Pb₂NaKBr₆ (space group R3), neutral point defect Na(Pb) (site 1 of 2), 30-atom supercell, referenced to the pure elements | r2SCAN+rVV10 (remark: doubtful: it includes the strain energy of another functional's geometry) | formation energy 0.2 eV
ZnCuIrY₃Mg₃ (space group P3), neutral point defect Mg(Y), 27-atom supercell, referenced to the pure elements | PBEsol | formation energy 0.9 eV
ZrFe2Al (space group Immm) | MACE-MPA-0 (machine-learned potential) | volume 14 Å³/atom
ZnLiKTe₂ (space group C2/m), (100) slab, 12.0 Å thick | HSE12 | theoretical band gap 2.6 eV
LaRhAsO (space group P4/nmm), (100) surface, 6.1 Å film | r2SCAN | mean distance to the nearest neighbour 2.333 Å | distance between the film's outermost nuclei 4.250 Å | shortest distance between two atoms 2.275 Å
ZrRhSn (space group P-62c), Ag substituting for Rh (9-fold site), 1 in 12 | optB88-vdW (remark: doubtful: it includes the strain energy of another functional's geometry) | substitution energy 2.2 eV
Pd₃Ti₅ (space group P4/mmm), (110) slab, 10.2 Å thick | r2SCAN | mean distance to the nearest neighbour 2.676 Å | distance between the film's outermost nuclei 8.322 Å | shortest distance between two atoms 2.634 Å
Cs5AuBr4 (space group I4/mmm), (110) surface, 14.4 Å film | SCAN+rVV10 | electron affinity 1.7 eV
AlScY₆N₈ (space group P2/m), neutral point defect V(N) (site 1 of 4), 32-atom supercell, referenced to the pure elements | r2SCAN+D3(BJ)-ATM | formation energy 3.3 eV
D022 Pd₃Ta (space group I4/mmm), point defect As(Ta), site fraction 1/9 | r2SCAN | substitution energy 1.1 eV
anticotunnite Mg₂Si | PBEsol | density of states within about 0.4 eV of the Fermi level 0.229 states/eV per atom
CdBa₂B₂O₆, (100)-oriented film, thickness: approx. 8 Å | HSE12s | theoretical smallest direct gap 4.346 eV